Calculated properties

- W₄Mo₃ (space group C2/m, No. 12), neutral W vacancy defect (site 2 of 2), Mo-rich case, periodic cell with 28 atoms: PBEsol formation enthalpy 3.4 eV